First-principles data

| formula | symmetry | method | density of states within about 0.4 eV of the Fermi level [states/eV per atom] | spin polarisation near the Fermi level [%] | largest spin moment on one atom [μB] |
|---|---|---|---|---|---|
| cubic Fe15Co intermetallic | Pm-3m | r2SCAN meta-GGA | 0.629 | -42.23 | 2.617 |